DFT results

Q: What does LAK give for a (11-20)-oriented trigonal ordered Ga0.5Al0.5P surface [P3m1] (t_film = 9.7 Å) (remark: doubtful: it includes the strain energy of another functional's geometry)?
A: The E_surf is 0.91 J/m².